Calculated properties

- Ag3POS3 (Cm): DFT (PBEsol) atomic volume 19.6 A^3/atom
- NaGdO2 (R-3m): PBEsol+SOC largest local spin magnetic moment μ_spin 6.729 μB, largest single-atom μ_orb (magnitude) 0.019 μB
- trigonal ordered Hg0.125Zn0.875S0.75Se0.25 (#156): SCAN atomic volume 20.9 A^3/atom
- monoclinic KBrCl6 (#12): BEEF-vdW (remark: doubtful: it includes the strain energy of another functional's geometry) formation energy -0.63 eV/atom